Q: What does r2SCAN+rVV10 with HSE06 band edges give for the BaS(100)/HgCdTe₂(001) [zincblende (100)] heterojunction?
A: The VBO (BaS − HgCdTe₂) is -1.19 eV and the CBO (BaS − HgCdTe₂) is 1.44 eV.

Q: What does r2SCAN+rVV10 give for I-42d ZnSnSb2(110) on I-42d CuInTe2(110)?
A: The work of separation W_sep is 1.11 J m⁻², the shortest interatomic distance across the interface is 2.52 Å and the potential energy step across the interfacial dipole layer is 0.01 eV.

Task: estimate the r²SCAN result for hydrogen at an interfacial interstitial position in the Ti₅Si₃(10-11)/Si(001) contact (1.69×10¹⁴/cm²) (remark: an idealized interface; this method failed its lab check).
Answer: change in n-type Schottky barrier height (doped − undoped) -0.01 eV

Task: estimate the r2SCAN+rVV10 result for Ca₂Si(001) covered by PbO(100).
Answer: ideal work of separation 0.50 J m⁻², shortest interatomic distance across the interface 2.43 Å and dipole potential step across the interface 0.06 eV